a-Ga-Zn-O (cation ratio Ga:Zn = 1:1), Ga atom (bonded to 4 O; 3.09 Å from the defect) at an O vacancy (charge 0; the missing O was bonded to 1 Ga and 2 Zn; nearest metals Ga at 1.4 Å, Zn at 1.6 Å, Zn at 2.2 Å, Ga at 3.1 Å and Ga at 3.5 Å); HSE06 on r²SCAN geometries (remark: such values missed their lab check; a learned potential made the glass); nuclear quadrupole coupling constant C_Q of ⁷¹Ga: 17.8 MHz
molecule of O$_{2}$ occupying an interstice of an amorphous InGaZnO$_{4}$ network quenched at 3 kelvin per picosecond, site next to a void, relaxing at q = 0 to triplet O$_{2}$ with no O–metal bonds; HISS (remark: a learned potential made the glass; not checked against measurements, and a related check on crystals missed; one site in one model); (−2/0) charge transition level below the CBM: 0.87 eV; (−1/0) charge transition level below the CBM: 1.02 eV; (−2/−1) charge transition level below the CBM: 0.72 eV
reaction 3 Ir(EtCp)(cod)(g) + 10 SiH3Cl(g) → Ir3Si5(s) + 3 cyclo[C(CHCH3)CHCHCHCH](g) + 3 CHCCCH(g) + 5 SiCl2(g) + 6 C2H2(g) + 51/2 H2(g), cod: 1,5-cyclooctadiene; CCSD(T) with measured sublimation enthalpies and rev-vdW-DF2's formation energy of the solid; 298 K reaction enthalpy: 31.42 eV
gas-phase dissociative electron attachment e⁻ + TeH(tBu) → Te(tBu)⁻ + H; ωB97M-V//ωB97X-D3(BJ) (remark: not checked against measurements); E$_{th}$ (thermochemical, 0 K): 0.94 eV
H-terminated Si$_{0.5}$Ge$_{0.5}$(100)-(2×1) (one H per dimer atom), C atom (in C4H9O; bonded to 3 H and C) of reacted butanal (turned into C4H9O (with H from the slab, on Si)), 0.82 nm⁻² coverage; r²SCAN ΔSCF on r²SCAN+rVV10 geometries (remark: not checked against measurements; one random arrangement of the alloy; other products may be lower); core-level C 1s binding-energy shift (relative to C bonded to 3 H and C in gaseous butanal): -1.37 eV; initial-state part of the C 1s shift (relative to C bonded to 3 H and C in gaseous butanal): -0.06 eV; final-state (screening) part of the C 1s shift (relative to C bonded to 3 H and C in gaseous butanal): -1.31 eV
corundum (Al$_{2}$O$_{3}$), ruthenium incorporated on the aluminum sublattice, spin state with total moment 0 μB for defect charge -1 and 1 μB for defect charge -2; DFT-r2SCAN (remark: one charge is never the lowest (negative U); this method missed its lab check); (−2/−1) charge transition level above the VBM: 7.03 eV; (−2/−1) charge transition level below the CBM: 0.12 eV
reactant complex of the gas-phase protolysis MnCp2 + N2H4 → Mn(NH2NH)Cp + CpH, sextet; ωB97X-D3(BJ) (remark: a ground state's spin is unsure); ΔS(298 K, 1 bar) relative to separated reactants: -144.8 J/(mol K)
La$_{3}$Pd$_{4}$Ge$_{4}$ [Immm], r²SCAN geometry, a < b < c setting; r²SCAN + spin-orbit coupling; ballistic-limit conductance per cross-sectional area, current crossing the (111) plane: 0.469 ×10¹⁵ S/m²
P in place of one Mo atom 0.7 Å below the Mo(111) surface; RPBE on rescaled rev-vdW-DF2 geometries (remark: the same calculation in rev-vdW-DF2 missed its lab check on pure metals); E$_{form}$(P_Mo) with respect to PH$_{3}$(g) − 3/2 H$_{2}$(g) and solid Mo: -1.23 eV; solute segregation energy (zero at the corresponding site 5.2 Å deep, negative where this site is more stable): -1.77 eV
CH$_{3}$CH$_{2}$CH$_{2}$C(ads) → CH$_{3}$CH$_{2}$CHC(ads) + H(ads) on TiN(100) with mixed N/Ti termination; harmonic transition-state theory on optB88-vdW//rev-vdW-DF2 (remark: the same calculation in rev-vdW-DF2 missed its lab check on barriers); log10 of the forward rate coefficient in s⁻¹ at 200 °C: 4.0; log10 of the forward rate coefficient in s⁻¹ at 300 °C: 5.6; log10 of the forward rate coefficient in s⁻¹ at 400 °C: 6.6; log10 of the reverse rate constant in s⁻¹ at 300 °C, per site at unit coverages: 8.2
Pca2_1 Hf$_{0.5}$Zr$_{0.5}$O$_{2}$ (100) slab in vacuum (4 cation layers), c-axis polarization, alternating hafnium and zirconium planes, uncovered surfaces; one-shot HSE06 on r²SCAN+rVV10 orbitals and geometries (remark: not checked against measurements; it may have no barrier to the lower form; only metastable; the k-mesh can miss a band edge); ionization potential E$_{vac}$ − E$_{VBM}$ at the positively polarized surface: 8.31 eV; IP on the negative side of the polarization: 8.36 eV; electron affinity (EA) on the face with positive polarisation charge: 3.02 eV; E$_{vac}$ − E$_{CBM}$ at the negative polar face: 3.07 eV; computed E$_{g}$ (counting any surface states): 5.29 eV
beta-Si$_{3}$N$_{4}$, yttrium incorporated on the silicon sublattice, charge +1, spin 1, about Cs symmetry, nucleus: Si with 4 N at 1.73 to 1.75 Å, 3.32 Å from the atom with the most spin, mean of 2 alike; DD-PBE0 on HSE06 geometries (remark: the isotropic part lacks core polarization); ²⁹Si a$_{iso}$: 2.94 MHz; anisotropic ²⁹Si hyperfine constant b (A∥ = a + 2b): -0.43 MHz
bare cubic TaN(100), distorted, surface Ta atom (bonded to 5 N, and to S of the adsorbate; 0.6 Å below the adsorbate-free surface's top heavy atom) beside intact adsorbed EtSH, coverage 0.65 per nm²; PBEsol ΔSCF on r²SCAN+rVV10 geometries (remark: its lab check passed, but had no case like this; the thin slab distorts; the surface is metastable, as it has a lower form; the slab is probably too thin, so it may be 0.4 eV off; its calibration, in a metal, may not carry over); Ta 4f7/2 core-level binding energy relative to E$_{F}$ (calibrated against one experimental peak): 23.72 eV
zinc-blende GaP [F-43m], arsenic incorporated on the gallium sublattice, charge 0, atom: P with 3 Ga at 2.36 Å and 1 As at 2.47 Å, 2.5 Å from the defect; HSE06 ΔSCF on r²SCAN geometries (remark: such values missed their lab check, which had only other elements); P 2p binding energy shift with respect to the pristine bulk: -0.04 eV
gas-phase formation of MoHCl$_{3}$ and Al(CH$_{3}$)$_{2}$Cl from MoCl$_{4}$ and AlH(CH$_{3}$)$_{2}$ via ligand exchange; PBE0-D3(BJ)//ωB97X-D3(BJ) (remark: not checked against measurements); ΔH of reaction at 298 K: -65.0 kJ mol⁻¹
the aqueous half-reaction [Cu(CN)(H2O)4]⁺ + e⁻ ⇌ [Cu(CN)(H2O)3] + H2O, ligand, in any protonation state: cyanide; ωB97M-V/SMD//B3LYP-D4 with no outer waters and a literature proton hydration energy (remark: this method missed its lab check; the method's mean absolute error on like measurements is 0.49 V); standard reduction potential vs. SHE: 0.91 V
m-HfO$_{2}$, tungsten in an interstitial position, charge state +2; DFT-r2SCAN; Bader charge of one Hf atom 2.8 Å from the defect center (higher value of the 2 types at that distance): 2.59 e; mean QTAIM charge q(Hf) of 2 atoms 2.9 Å from the centre of the defect: 2.58 e; net atomic charge from Bader analysis for one O atom 3.2 Å from the center of the defect: -1.36 e; net atomic charge from Bader analysis for one Hf atom 3.3 Å from the center of the defect: 2.65 e; net atomic charge from Bader analysis for one Hf atom 3.4 Å from the center of the defect: 2.66 e; net atomic charge from Bader analysis for one O atom 4.1 Å from the center of the defect: -1.29 e
aqueous conversion of [Al(C6H4O2)(OH)(H2O)3] (octahedral, singlet, ligand bound by 2 phenolic O) to [Al(C6H4O2)(OH)(H2O)2] (trigonal bipyramidal, singlet, ligand bound by 2 phenolic O), balanced by liquid water; ligand, in any protonation state: catecholate; PBE0-D3(BJ)/SMD//B3LYP-D4 with no outer waters (remark: not checked against measurements); standard-state Gibbs free energy change (25 °C): -5.3 kJ mol⁻¹
V_O with 2 Al replacing 2 adjacent Hf near the a-HfO$_{2}$/a-InGa$_{3}$Zn$_{2}$O$_{8}$ interface, in the amorphous HfO$_{2}$, 0.2 Å away from interface 1; DFT-HSE06 (remark: one site in one model); total spin magnetisation in charge state 0: 0.00 μB
amorphous In-Ga-Zn-O (In:Ga:Zn = 2:2:1), O atom (bonded to 1 In and 2 Ga; 2.80 Å from the defect) at interstitial H (charge -1; as H on metal; nearest metals In at 1.9 Å, In at 2.0 Å, Ga at 2.8 Å, Ga at 3.0 Å and In at 3.3 Å); DFT-r2SCAN (remark: such values missed their lab check; a learned potential made the glass; usually not the lowest form at this charge); ¹⁷O NMR quadrupolar coupling parameter C_Q: 4.90 MHz; quadrupolar asymmetry: 0.74
L12 Al$_{3}$Sc(111)/L12 Al$_{3}$Sc(111) interface with 8.1 × 10¹⁴ B atoms/cm², written bottom/top, close-packed rows ∥, the two leads aligned with each other; DFT-PBEsol (remark: the same calculation in r2SCAN missed its lab check; an idealized interface; a lower structure may exist); W$_{sep}$,min: 2.41 J/m^2
Si at the coincidence boundary between Mo (110) and TiN (001), solute occupying an Mo site 1.4 Å from the interface plane, one per 0.84 nm², surface cells matched 12:10, rotated by 26.2°, TiN strained -1.9% and -4.1%; DFT-r2SCAN (remark: not checked against measurements; an idealized interface, with no sites tried inside the TiN); segregation energy from substitutional solution in bulk molybdenum (negative when the solute is bound): -0.13 eV
gaseous Nb(SH)3, name: tris(sulfanyl)niobium; PBE0-D3(BJ)//ωB97X-D3(BJ) (remark: not checked against measurements); vertical detachment energy of the rearranged anion: 2.50 eV
the aqueous cleavage of the Si-O bond of SiF3-OSi(OH)3 (a cluster model of SiO2) by OH⁻ with N(CH3)4⁺, 3 further explicit waters, etchant at 1 mol/L, its parts already together, associative path; LC-ωPBE-D3(BJ)/SMD//B3LYP-D4 (remark: this method missed its lab check); Gibbs free energy of association of the separated reactants into the reactant complex at 25 °C: -31.1 kJ mol⁻¹; ΔG‡(TS1) vs. separated reactants (Si–O formation + H transfer, 25 °C): -26.2 kJ mol⁻¹; ΔG(INT1, adduct) at 25 °C relative to separated reactants: -93.7 kJ mol⁻¹; ΔG(separated reactants → transition state 2) for forming the Si–O bond at 25 °C: -53.3 kJ mol⁻¹; G$_{rel}$ of intermediate 2 (adduct, 25 °C, reference: reactants at infinite separation): -61.9 kJ mol⁻¹; Gibbs free energy of TS3 (3 H transfers) relative to the separated reactants at 25 °C: -29.4 kJ mol⁻¹